First-principles data

* Sr₂SBr₂ (P3̄m1, #164), zirconium substitutional on strontium: the study of a defect in HSE06 (with r2SCAN+rVV10's lattice and size correction) HSE06 donor ionization energy 1.26 eV, acceptor transition level of the defect above the valence band maximum (HSE06) 4.12 eV, distance of the deepest charge transition level from the closer band edge, calculated with HSE06 2.19 eV
* KNaPrNbO₅ (P4/nmm, #129), sodium vacancy: the study of a defect in HSE06 (on r2SCAN's structures) (remark: 4f levels left out) HSE06 donor ionization energy 3.72 eV, acceptor transition level of the defect above the valence band maximum (HSE06) 1.09 eV, distance of the deepest charge transition level from the closer band edge, calculated with HSE06 1.09 eV
* cubic dysprosium(III) oxide, tungsten substitutional on dysprosium: the study of a defect in HSE06 (with r2SCAN's lattice and size correction) (remark: 4f levels left out) HSE06 donor ionization energy 1.55 eV, distance of the deepest charge transition level from the closer band edge, calculated with HSE06 2.55 eV
* HgGaSbTe (R3m), interstitial Cl: a hydrogen-like model (on r2SCAN+rVV10's band mass) (remark: a hydrogen-like estimate) HSE06 donor ionization energy 0.00 eV, distance of the deepest charge transition level from the closer band edge, calculated with HSE06 0.00 eV
* cubic perovskite strontium titanium oxide, vanadium substitutional on titanium: the study of a defect in HSE06 (on r2SCAN's structures) HSE06 donor ionization energy 1.60 eV, acceptor transition level of the defect above the valence band maximum (HSE06) 2.51 eV, distance of the deepest charge transition level from the closer band edge, calculated with HSE06 1.60 eV
* CuAu-I-type GaSb₀.₅As₀.₅, sulfur substitutional on antimony: a hydrogen-like model (on r2SCAN+rVV10's band mass) (remark: a hydrogen-like estimate) HSE06 donor ionization energy 0.00 eV, distance of the deepest charge transition level from the closer band edge, calculated with HSE06 0.00 eV
* ordered Ga₀.₇₅Al₀.₂₅P (P4̄3m, #215), selenium substitutional on phosphorus: a hydrogen-like model (on r2SCAN's band mass) (remark: a hydrogen-like estimate) HSE06 donor ionization energy 0.04 eV, distance of the deepest charge transition level from the closer band edge, calculated with HSE06 0.04 eV
* 3C-silicon carbide, antimony substitutional on carbon: a hydrogen-like model (on r2SCAN's band mass) (remark: a hydrogen-like estimate) HSE06 donor ionization energy 0.04 eV, distance of the deepest charge transition level from the closer band edge, calculated with HSE06 0.04 eV
* YTa3N6 (P21/m), S on N's site: a hydrogen-like model (on r2SCAN's band mass) (remark: a hydrogen-like estimate) HSE06 donor ionization energy 0.00 eV, distance of the deepest charge transition level from the closer band edge, calculated with HSE06 0.00 eV
* In7Te10 (R32), Cd on In's site: the study of a defect in HSE06 (with r2SCAN+rVV10's lattice and size correction) HSE06 donor ionization energy 1.14 eV, acceptor transition level of the defect above the valence band maximum (HSE06) 0.64 eV, distance of the deepest charge transition level from the closer band edge, calculated with HSE06 0.64 eV
* scheelite-type YVO4 (I41/a), interstitial Cl: the study of a defect in HSE06 (with r2SCAN's lattice and size correction) HSE06 donor ionization energy 1.83 eV, acceptor transition level of the defect above the valence band maximum (HSE06) 2.69 eV, distance of the deepest charge transition level from the closer band edge, calculated with HSE06 1.83 eV
* InAl₂N₃ (Cmc2₁, #36), fluorine substitutional on nitrogen: the study of a defect in HSE06 (with r2SCAN's lattice and size correction) HSE06 donor ionization energy 1.09 eV, distance of the deepest charge transition level from the closer band edge, calculated with HSE06 1.09 eV
* MgCd7O8 (P3m1), Ni on Mg's site: the study of a defect in HSE06 (with r2SCAN's lattice and size correction) HSE06 donor ionization energy 0.34 eV, distance of the deepest charge transition level from the closer band edge, calculated with HSE06 0.34 eV
* HfO₂ (hafnium dioxide) (Pca2₁, #29), hydrogen substitutional on oxygen: the study of a defect in HSE06 (with r2SCAN's lattice and size correction) HSE06 donor ionization energy 1.14 eV, acceptor transition level of the defect above the valence band maximum (HSE06) 4.94 eV, distance of the deepest charge transition level from the closer band edge, calculated with HSE06 1.14 eV
* SrAl2S4 (Fddd), Cl on S's site: the study of a defect in HSE06 (with r2SCAN's lattice and size correction) HSE06 donor ionization energy 1.12 eV, acceptor transition level of the defect above the valence band maximum (HSE06) 3.70 eV, distance of the deepest charge transition level from the closer band edge, calculated with HSE06 1.12 eV
* Y₃BiS₆ (P2₁/m, #11), germanium substitutional on bismuth: the study of a defect in HSE06 (with r2SCAN's lattice and size correction) HSE06 donor ionization energy 1.66 eV, acceptor transition level of the defect above the valence band maximum (HSE06) 0.96 eV, distance of the deepest charge transition level from the closer band edge, calculated with HSE06 0.96 eV